Simulation summary

With DFT-PBE, we obtain for RbInSiO4 in P6_3, hexagonal a calculated density of 3.859 g cm⁻³, a mean distance to the closest neighbouring atom of 1.903 angstrom, a cell parameter a of 5.547 angstrom, a c lattice constant of 9.443 angstrom and an average of the 4 shortest interatomic distances from the In site of 2.053 angstrom.

Calculations on HfSiC2 in P3m1, trigonal with DFT-PBE yield a calculated density of 7.229 g cm⁻³, a mean distance to the closest neighbouring atom of 1.995 angstrom, a cell parameter a of 3.316 angstrom, a c lattice constant of 16.68 angstrom and an average of the 4 shortest interatomic distances from the Hf site of 2.128 angstrom.

With DFT (r2SCAN), we obtain for ordered Hf0.25Zr0.75Se2 in C2/m, monoclinic a calculated density of 5.750 g cm⁻³, a mean distance to the closest neighbouring atom of 2.678 angstrom, a cell parameter a of 16.27 angstrom, a b of 3.859 angstrom, a c lattice constant of 12.16 angstrom and an angle between the a and c axes of the conventional cell of 124.9 degrees.

As measured, CuCr2O4 (Fd-3m) has a = 8.35 Å (spinel). As measured, CuCr2O4 (phase not stated) has a density of 5.4 g/cm³ (tetragonal crystals). Calculations on copper chromite in Fd-3m, cubic with DFT-PBEsol yield a calculated density of 5.491 g cm⁻³, a mean distance to the closest neighbouring atom of 1.959 angstrom, a cell parameter a of 8.243 angstrom and an average of the 4 shortest interatomic distances from the Cu site of 1.976 angstrom.

With DFT-PBE, we obtain for NbAl in R-3m, rhombohedral a calculated density of 5.729 g cm⁻³, a mean distance to the closest neighbouring atom of 2.891 angstrom, a cell parameter a of 2.924 angstrom, a c lattice constant of 14.08 angstrom and an average of the 12 shortest interatomic distances from the Nb site of 2.907 angstrom.

With DFT-PBE, we obtain for Pb2ZnSeTe2 in P-3m1 a calculated density of 7.608 g cm⁻³, a mean distance to the closest neighbouring atom of 3.015 angstrom, a cell parameter a of 4.354 angstrom, a c lattice constant of 10.82 angstrom and an average of the 6 shortest interatomic distances from the Zn site of 2.942 angstrom.

With DFT-PBEsol, we obtain for Li3Hf2Ir3B in R3m, rhombohedral a calculated density of 13.16 g cm⁻³, a mean distance to the closest neighbouring atom of 2.211 angstrom, a cell parameter a of 5.657 angstrom, a c lattice constant of 13.18 angstrom and a d_avg (Hf site to first-shell neighbours) of 2.799 angstrom.

With PBE+D3(BJ), we obtain for WSTe in R3m, rhombohedral a calculated density of 9.555 g cm⁻³, a mean distance to the closest neighbouring atom of 2.526 angstrom, a cell parameter a of 3.270 angstrom, a c lattice constant of 19.34 angstrom and an average of the 3 shortest interatomic distances from the W site of 2.408 angstrom.